- β-Ga2O3 (space group C2/m), Pd on the Ga site, octahedral Ga site, charge +1: r²SCAN + T-matrix (remark: not checked against measurements; the defect's scattering is probably a little low; a charged defect's resonance can depend on the cell's size) lowest phonon resonance frequency (sharp or broad resonance) in the scattering phase shifts 5.9 THz
- hydroxylated wurtzite ZnO(10-10), with 3.0 terminal OH, 3.0 bridging OH and 3.0 H2O per nm², Cl atom (in Cl3Zr; bonded to Zr; accepting an H bond from O; one of 3 alike) of the adsorbed product of the step O-H* + ZrCl4 → O-ZrCl3* + HCl, coverage 0.75 per nm²: r²SCAN on r²SCAN+rVV10 geometries (remark: the product may have lower forms) ground-state QTAIM charge of Cl -0.70 e, Bader charge on Cl in the core-hole state, including the charge of the hole 0.02 e, ΔN_Bader of the adsorbate (core-hole state minus ground state, overestimates charge transfer) 0.22, highest minus lowest initial-state Cl 2p3/2 core-level shift (CLS) among like atoms 0.37 eV
- amorphous GaZnO_x (Ga/Zn = 2/1), O atom (bonded to 2 Ga; 2.19 Å from the defect) at an O vacancy holding one H (charge +1; as H on metal; the missing O was bonded to 2 Ga and 1 Zn; nearest metals Ga at 1.8 Å, Zn at 2.1 Å, Ga at 2.7 Å, Ga at 3.6 Å and Ga at 3.6 Å): DFT-r2SCAN (remark: not checked against measurements; a learned potential made the glass; without the cell's charged background, about 0.2 eV higher per unit of positive charge; with the core hole its sign may differ) initial-state O 1s core-level binding energy shift relative to the O average in the defect-free film -0.64 eV, initial-state chemical shift of the O 1s XPS binding energy from the same atom's defect-free value 0.02 eV
- MoO2I2(ads) → MoOI2(ads) + O(ads) on Mo(110) at an Al precoverage of 14.3 nm⁻², 1.12 nm² cell: harmonic transition-state theory on r²SCAN+rVV10//rev-vdW-DF2 (remark: the same calculation in rev-vdW-DF2 missed its lab check on clean surfaces' barriers; may be too fast, as any rise to the separated fragments isn't counted) log10 of the fraction of gas-phase collisions with the surface that lead to reaction at 300 °C 0.0
- product complex of the gas-phase protolysis Ir(EtCp)(CO)2 + N2H4 → Ir(NH2NH)(CO)2 + EtCpH, singlet; EtCpH: 1-ethylcyclopentadiene: ωB97X-D3(BJ) entropy difference ΔS vs. free reactants (298 K, 1 bar) -148.1 J/(mol K), sum of Hirshfeld charges on the atoms of the first reactant -0.06 e
- amorphous In2O3, O atom (bonded to 4 In; 3.16 Å from the defect) at an O vacancy holding one H (charge +1; as H on metal; the missing O was bonded to 4 In; nearest metals In at 1.9 Å, In at 2.2 Å, In at 2.2 Å, In at 2.7 Å and In at 3.4 Å): DFT-r2SCAN (remark: not checked against measurements; a learned potential made the glass; without the cell's charged background, about 0.2 eV higher per unit of positive charge; with the core hole its sign may differ) initial-state O 1s core-level binding energy shift relative to the O average in the defect-free film 0.28 eV, initial-state chemical shift of the O 1s XPS binding energy from the same atom's defect-free value -0.07 eV
- initially bare rutile GeO2(110), after adsorbing 1.9 HCl per nm², removal of one surface atom as H2O(g), 1.07 nm² cell: HSE06//r²SCAN+rVV10 (remark: not checked against measurements; an upper bound; sensitive to the slab's thickness) energy required for removal at the least strongly held site found, any ligands being taken from the surface 3.86 eV
- GaInO4Zn (space group P2/m), Re on the Ga site, Ga and Zn ordered in rows, charge +1, spin 3/2, about C1 symmetry: r²SCAN on HSE06 geometries net spin magnetization summed over all Ga sites 0.05 electrons, net spin magnetization summed over all In sites 0.02 electrons, net spin magnetization summed over all O sites 0.75 electrons, net spin magnetization summed over all Re sites 2.13 electrons, net spin magnetization summed over all Zn sites 0.04 electrons
- interstitial B atom in the vicinity of the a-Al2O3/a-InGaZn4O7 interface, 1.2 Å into the amorphous InGaZn4O7 from interface 1, bonded to 3 O at charge +3, bonded to 3 O at charge +1: DFT-r2SCAN (remark: one site in one model; one charge is only metastable; the glass itself may hold the carrier; includes a wider rearrangement of the stack; not converged with the cell's size; its depth differs with its charge; the same calculation in HSE06 missed its lab check) Fermi level above the amorphous InGaZn4O7 VBM at which charge states +3 and +1 have equal formation energy 2.28 eV
- gas-phase proton-transfer reaction Mo(CH2CHCH2)4 + HCOOH → Mo(CH2CHCH2)3(HCOO) + CH3CHCH2: ωB97X-D3(BJ) ΔS_rxn at 298 K and 1 bar 30.8 J/(mol K), change in zero-point energy on reaction -5.8 kJ/mol
- amorphous mixed oxide of indium, gallium and zinc in the atomic proportions 1:2:1, O atom (bonded to 3 Ga; 3.26 Å from the defect) at an O vacancy holding two H (charge +2; as one H on metal and a hydroxyl; the missing O was bonded to 2 Ga and 1 Zn; nearest metals Ga at 1.7 Å, Zn at 2.1 Å, Ga at 2.9 Å, Ga at 3.1 Å and Zn at 3.3 Å): DFT-r2SCAN (remark: such values missed their lab check; a learned potential made the glass; includes a lasting rearrangement of the glass) nuclear quadrupole coupling constant C_Q of ¹⁷O 4.06 MHz, quadrupolar asymmetry parameter ηQ 0.50
- reaction Ru(EtCp)(dmpd)* → Ru(CH3C(CH2)CHC(CH2)CH2)(EtCp)* + H* on Ru(10-15) precovered with 1.2 dmpd per nm², 1.69 nm² cell, dmpd: 2,4-dimethylpentadienyl: optB88-vdW//rev-vdW-DF2 (remark: the same calculation in rev-vdW-DF2 missed its lab check on clean surfaces' barriers) Ea from the adsorbed reactant 0.78 eV, ETS − E(gas-phase reactant) -1.35 eV